First-principles data

## amorphous InGaZnO_x (In/Ga/Zn molar ratio 2/1/2), O atom (neighbours Ga at 1.91 Å (which has 5 O), Zn at 1.99 Å (4 O), In at 2.17 Å (5 O), In at 2.30 Å (6 O)), quenched structure 3, no defects, broadening of 1 eV, energy axis shifted so the ZnO peak matches experiment
r2SCAN with a full core hole results
remark: such values missed their lab check; a learned potential made the glass
onset of the O K-edge absorption (where the cross-section reaches 0.25 Mb): 532.46 eV
centroid of the O K-edge absorption (over 528 to 548 eV): 538.34 eV
peak energy of the O K-edge absorption (1st of 2 peaks): 535.2 eV
peak energy of the O K-edge absorption (2nd of 2 peaks): 538.1 eV

## β-Si3N4 (space group P63/m), C on N's site next to C on Si's site, charge +2, C1 but nearly Cs symmetry, local vibrational mode: the highest of 3, shared by the defect's C and C
DFT-r2SCAN results
share of the mode's kinetic energy (on the defect's C with the shorter distance to its nearest N): 0.61
share of the mode's kinetic energy (on the defect's C with the longer distance to its nearest N): 0.21
share of the mode's kinetic energy (on an N 1.37 Å from the defect's C, the higher in share of 2 such): 0.08
share of the mode's kinetic energy (on an N 1.37 Å from the defect's C, the lower in share of 2 such): 0.07
angle of the motion from the c axis (for the defect's C with the shorter distance to its nearest N): 89 degrees

## amorphous WO₃ surface bearing 4.1 OH groups per square nanometer, a model of the native oxide on W metal, MoO2Cl2 adsorbed on a full inhibitor layer of ethanol (bound by EtOH + OH* → C2H5O* + H2O; 3.4 per nm²), less one molecule per cell,, surface cell area 1.46 nm²
transition-state theory on HSE06-D3(BJ)//r2SCAN+rVV10 results
remark: not checked against measurements; one patch of a glass that a learned potential made; with estimated vibrations
Arrhenius activation energy of molecular desorption (400 °C): 0.82 eV
log10 of the rate constant of molecular desorption in s⁻¹ (250 °C): 10.0
log10 of the rate constant of molecular desorption in s⁻¹ (400 °C): 11.7
log10 of the rate constant of molecular desorption in s⁻¹ (550 °C): 12.8

## electron ionization of gaseous BiH with loss of a neutral hydrogen atom to leave Bi⁺ + 2e⁻
PBE0-D3(BJ)//ωB97X-D3(BJ) results
remark: not checked against measurements; an atom's spin-orbit lowering may be too small
thermochemical threshold energy at 0 K: 9.54 eV